DFT results

An O atom (bonded to 4 Zn; 3.52 Å from the defect) at an O vacancy with one H 2.9 Å away (charge -1; as H on metal; the missing O was bonded to 4 Zn; the metals nearest to the vacant site are Zn at 1.1 Å, Zn at 1.6 Å, Zn at 2.2 Å, Zn at 3.2 Å and Zn at 3.3 Å) in amorphous In-Ga-Zn-O (In:Ga:Zn = 1:1:4) was studied in LAK on r²SCAN geometries (remark: such values missed their lab check; a learned potential made the glass; metals trap two of the electrons, and in HSE06 such forms are almost never as stable as charge +1; includes a lasting rearrangement of the glass), where its electric quadrupole coupling constant C_Q of the O-17 nucleus equals 3.66 MHz.

Within r²SCAN with semicore states, an O atom (bonded to 1 In, 1 Ga and 1 Zn at 1.96 to 2.06 Å) in amorphous In-Ga-Zn-O (In:Ga:Zn = 1:1:2) (defect-free, melt-quenched sample 8) (remark: such values missed their lab check; a learned potential made the glass) is found to have an electric quadrupole coupling constant C_Q of the O-17 nucleus of -3.66 MHz.

Within LAK on r²SCAN geometries, an O atom (bonded to 2 In and 1 Zn at 1.93 to 2.23 Å) in a-In-Zn-O (cation ratio In:Zn = 2:1) (defect-free, melt-quenched sample 5) (remark: such values missed their lab check; a learned potential made the glass) is found to have an electric quadrupole coupling constant C_Q of the O-17 nucleus of 4.60 MHz.

Within LAK on r²SCAN geometries, an O atom (bonded to 4 In at 2.15 to 2.44 Å) in a-In-Ga-O (cation ratio In:Ga = 3:1) (defect-free, melt-quenched sample 8) (remark: such values missed their lab check; a learned potential made the glass; the sign means little, as η is near 1) is found to have an electric quadrupole coupling constant C_Q of the O-17 nucleus of 2.43 MHz.

Within LAK on r²SCAN geometries, an O atom (bonded to 2 In and 2 Ga; 3.58 Å from the defect) at interstitial H (charge +1; as a hydroxyl; nearest metals Ga at 2.3 Å, In at 2.4 Å, Ga at 2.5 Å, In at 2.7 Å and Ga at 2.8 Å) in amorphous In-Ga oxide (In:Ga = 1:5) (remark: such values missed their lab check; a learned potential made the glass) is found to have an electric quadrupole coupling constant C_Q of the O-17 nucleus of -2.49 MHz.

Within r²SCAN, an O atom (bonded to 3 In and 1 Zn; 3.77 Å from the defect) at an O vacancy with two H 4.1 and 4.2 Å away (charge 0; as two H on metals; the missing O was bonded to 4 In; the metals nearest to the vacant site are In at 2.3 Å, In at 2.6 Å, In at 2.6 Å, In at 2.8 Å and Zn at 3.0 Å) in a-In-Zn-O (cation ratio In:Zn = 1:2) (remark: such values missed their lab check; a learned potential made the glass) is found to have an electric quadrupole coupling constant C_Q of the O-17 nucleus of 2.34 MHz and an EFG asymmetry parameter η of 0.45.

Within r²SCAN, an O atom (bonded to 2 In and 2 Ga; 3.87 Å from the defect) at an O vacancy with one H 2.0 Å away (charge -1; as H on metal; the missing O was bonded to 3 In and 1 Ga; the metals nearest to the vacant site are Ga at 1.8 Å, In at 1.8 Å, In at 2.2 Å, In at 2.4 Å and Ga at 3.8 Å) in amorphous In-Ga-Zn oxide (In:Ga:Zn = 3:2:1) (remark: such values missed their lab check; a learned potential made the glass; it may ionize in a larger cell; metals trap two of the electrons, and in HSE06 such forms are almost never as stable as charge +1) is found to have an electric quadrupole coupling constant C_Q of the O-17 nucleus of 2.55 MHz and an EFG asymmetry parameter η of 0.75.

An O atom (neighbours Ga at 1.82 Å (which has 4 O), Ga at 1.89 Å (5 O), Zn at 2.02 Å (4 O); 2.53 Å from the defect) at an O vacancy holding one H (charge +1; as H on metal; the missing O was bonded to 2 Ga and 1 Zn; nearest metals Ga at 1.8 Å, Ga at 2.2 Å, Zn at 2.4 Å, Ga at 2.9 Å and Ga at 3.1 Å) in amorphous Ga-Zn oxide (Ga:Zn = 5:1) was studied in HSE06 on r²SCAN geometries (remark: such values missed their lab check; a learned potential made the glass), where its electric quadrupole coupling constant C_Q of the O-17 nucleus equals 5.12 MHz and its EFG asymmetry parameter η equals 0.70.

Within LAK on r²SCAN geometries, an O atom (bonded to 1 Ga and 3 Zn; 3.62 Å from the defect) at interstitial H (charge -1; as a hydroxyl; nearest metals Ga at 2.4 Å, Ga at 2.4 Å, Zn at 2.6 Å, Ga at 3.2 Å and Ga at 3.3 Å) in a-InGaZnO4 cooled at a rate of 3 × 10¹² K/s (remark: such values missed their lab check; a learned potential made the glass; it may ionize in a larger cell; metals trap two of the electrons, and in HSE06 such forms are almost never as stable as charge +1) is found to have an electric quadrupole coupling constant C_Q of the O-17 nucleus of -2.73 MHz.

Within LAK on r²SCAN geometries, an O atom (bonded to 2 Ga and 1 Zn at 1.77 to 2.14 Å) in amorphous Ga-Zn oxide (Ga:Zn = 1:1) (defect-free, quenched sample 4) (remark: such values missed their lab check; a learned potential made the glass) is found to have an electric quadrupole coupling constant C_Q of the O-17 nucleus of -4.69 MHz.

An O atom (bonded to 2 In and 3 Zn; to 2 In and 2 Zn without the defect; 2.80 Å from the defect) at an O vacancy holding two H (charge 0; as two H on metals; the missing O was bonded to 2 In and 2 Zn; nearest metals Zn at 2.0 Å, In at 2.1 Å, Zn at 2.5 Å, In at 2.7 Å and In at 3.4 Å) in a-In-Zn-O (cation ratio In:Zn = 1:1) was studied in HSE06 on r²SCAN geometries (remark: such values missed their lab check; a learned potential made the glass; the structure isn't a minimum in HSE06), where its electric quadrupole coupling constant C_Q of the O-17 nucleus equals 1.69 MHz.

An O atom (bonded to 4 In; 2.77 Å from the defect) at an O vacancy holding one H (charge -1; as H on metal; the missing O was bonded to 2 In and 1 Ga; nearest metals In at 1.6 Å, In at 2.1 Å, Ga at 2.4 Å, Zn at 3.6 Å and In at 3.9 Å) in amorphous In-Ga-Zn oxide (In:Ga:Zn = 10:1:1) was studied in r²SCAN (remark: such values missed their lab check; a learned potential made the glass; it may ionize in a larger cell; metals trap two of the electrons, and in HSE06 such forms are almost never as stable as charge +1), where its electric quadrupole coupling constant C_Q of the O-17 nucleus equals -2.48 MHz and its EFG asymmetry parameter η equals 0.34.

Within LAK on r²SCAN geometries, an O atom (bonded to 3 Ga; to 2 Ga and 1 Zn without the defect; 3.67 Å from the defect) at an O vacancy holding one H (charge -1; as H on metal; the missing O was bonded to 2 Ga and 2 Zn; nearest metals Ga at 1.8 Å, Zn at 2.1 Å, Zn at 2.1 Å, Ga at 2.4 Å and Ga at 3.3 Å) in amorphous Ga-Zn oxide (Ga:Zn = 2:1) (remark: such values missed their lab check; a learned potential made the glass; metals trap two of the electrons; includes a lasting rearrangement of the glass) is found to have an electric quadrupole coupling constant C_Q of the O-17 nucleus of -3.39 MHz.

Within r²SCAN with semicore states, an O atom (bonded to 1 In, 1 Ga and 1 Zn at 1.84 to 2.12 Å) (the lower in coupling of 2 such) in amorphous In-Ga-Zn oxide (In:Ga:Zn = 1:3:6) (defect-free, quenched sample 5) (remark: such values missed their lab check; a learned potential made the glass) is found to have an electric quadrupole coupling constant C_Q of the O-17 nucleus of 4.95 MHz.

An O atom (bonded to 3 In and 1 Ga; 2.65 Å from the defect) at interstitial H (charge -1; as H on metal; nearest metals Ga at 1.6 Å, In at 2.0 Å, In at 3.1 Å, In at 3.3 Å and In at 3.4 Å) in amorphous In-Ga-Zn-O (In:Ga:Zn = 4:1:1) was studied in r²SCAN (remark: such values missed their lab check; a learned potential made the glass; usually not the lowest form at this charge; includes a lasting rearrangement of the glass), where its electric quadrupole coupling constant C_Q of the O-17 nucleus equals -2.45 MHz and its EFG asymmetry parameter η equals 0.25.

Within HSE06 on r²SCAN geometries, an O atom (bonded to 3 Ga; 3.16 Å from the defect) at an O vacancy holding two H (charge +2; as one H on metal and a hydroxyl; the missing O was bonded to 1 In, 1 Ga and 1 Zn; nearest metals Ga at 2.0 Å, In at 2.2 Å, Zn at 2.2 Å, Ga at 3.2 Å and Ga at 3.8 Å) in amorphous In-Ga-Zn-O (In:Ga:Zn = 1:4:1) (remark: such values missed their lab check; a learned potential made the glass) is found to have an electric quadrupole coupling constant C_Q of the O-17 nucleus of 6.29 MHz.